At the HSE level, the point defect Fe_Ir (4-fold site) in tetragonal Mg₂Ir₅AlB₂ in P4/mbm, no. 127 (1-in-20 replacement) (remark: doubtful: it includes the strain energy of another functional's geometry) shows a ΔE_sub of 1.07 eV. At the r²SCAN level, Mg substituting for Cd (next to 1 Se and 3 Te) in Cd2SeTe in P3m1 (1 in 16) shows a ΔE_sub of -1.12 eV. At the rev-vdW-DF2 level, Sn substituting for Sb in Sc3Sb2Te in C2/m (1 in 10) (remark: doubtful: it includes the strain energy of another functional's geometry) shows a ΔE_sub of 0.70 eV. At the vdW-DF-cx level, the point defect Sb_Al (6-fold site) in trigonal Cu₂Al₃ in P3̄m1, no. 164 (1-in-18 replacement) (remark: doubtful) shows a ΔE_sub of 1.56 eV.